Compound & Space group & Case & Method & Remark & Result \\
\hline
AgCl2CoCs2I4 & C2/m & - & SevenNet-l3i5+D3(BJ) (machine-learned potential) & - & bulk modulus 14 GPa \\
ordered Rb0.2K0.8F & - & (110)-cut slab, around 11 Å thick, {321} surface in the parent cubic setting, substitutional Na on the outermost K sites & HSE06 & - & theoretical band gap 6.17 eV \\
SrMgPd2Ga & I-4m2 & neutral Sr interstitial, 25-atom cell & r2SCAN & - & largest shift of a host atom 2.638 Å \\
(11-20)-oriented BeHgMgS3 surface & P3m1 & film thickness 7.7 Å & r2SCAN & - & mean distance to the nearest neighbour 2.242 Å; distance between the film's outermost nuclei 6.577 Å; shortest distance between two atoms 2.038 Å \\
PtNiCu3 & C2 & Pd substituting for Ni, 1 in 7 & N12 & - & density of states within about 0.4 eV of the Fermi level 0.797 states/eV per atom \\
orthorhombic calcium zirconium oxide & - & Ca-site Ta, with 12.5% tantalum & HSE06 & doubtful: the result may have an error that comes from the set-up or the analysis & mean distance from the doped site to its 8 nearest neighbours 2.435 Å \\
ordered CaMg0.5Zn0.5Bi2 & C2 & Zn-site Au, 1/4 substitution & PET-MAD-S 1.6 (machine-learned potential) & - & substitution energy -0.38 eV \\
α-tellurium(IV) oxide & P41212 & Te-site W, 1/8 substitution & SCAN+rVV10 & - & net spin moment of the cell 2 μB; largest spin moment on one atom 1.428 μB \\
Ag3Au2Y3 & P-62m & - & r2SCAN & - & volume 22.6 Å³ per atom \\
Mg3V2O8 (magnesium orthovanadate) & Cmce & O-site H (site 1 of 3), 1/16 substitution & AM05 & - & net spin moment of the cell 1 μB; largest spin moment on one atom 0.789 μB \\
ordered Ru2Ta0.5Nb1.5C3 & P1 & - & HSE06 & - & density of states within about 0.4 eV of the Fermi level 0.277 states/eV per atom; energy of mixing from Ru2Ta2C3 and Ru2Nb2C3 in the C2/m structure -0.433 meV/atom \\
GeIr2La & I41/amd & - & PBEsol & - & elastic constant C33 266.5 GPa; elastic constant C44 50.55 GPa; Poisson's ratio (Hill average) 0.337 \\
Ir4MgY & F-43m & Ir-site Pt, with 25% platinum & LAK & - & density of states within about 0.4 eV of the Fermi level 0.728 states/eV per atom \\
O1-NiO2 & P-3m1 & - & mBEEF & - & theoretical widest gap near the Fermi level 1.516 eV; theoretical gap between filled and empty levels 1.516 eV \\
ordered Sn0.5Ge0.5HfBr6 & C2/m & - & rev-vdW-DF2 & - & volume 32.0 Å³ per atom \\
(010)-oriented IrO4Sc surface & P21/c & film thickness 7.6 Å & MS-PBEl & doubtful: it includes the strain energy of another functional's geometry & surface energy 1.42 J/m² \\
Mo4AlS8 & I-4m2 & (001) surface, 14.5 Å film & r2SCAN & - & net moment 0.07 μB per atom \\
In3Te4 & R-3m & - & r2SCAN+SOC & - & density of states within about 0.4 eV of the Fermi level 0.211 states/eV per atom \\
Br6CuPd & C2/m & - & HSE12 & - & net moment 0.12 μB per atom \\
Pb3Si2Zn & Pn-3m & - & TM & - & energy of formation 0.45 eV per atom \\
smirnite (Bi2O5Te) & - & - & SevenNet-0 (machine-learned potential) & doubtful: it includes the strain energy of another functional's geometry & energy of formation -1.24 eV per atom \\
Ge3PtSr & I4mm & - & r2SCAN+rVV10 & - & density of states within about 0.2 eV of the Fermi level 0.318 states/eV per atom \\
CuIr2MgSc4 & R-3m & neutral Cu on the Mg site, vs. pure elements, 32 atoms/cell & HSE06 & doubtful: it includes the strain energy of another functional's geometry & defect formation energy -0.51 eV \\
(0001)-oriented Au7In6Sb2 surface & P-3m1 & film thickness 18.7 Å & HSE06 & doubtful: it includes the strain energy of another functional's geometry & surface energy 0.32 J/m² \\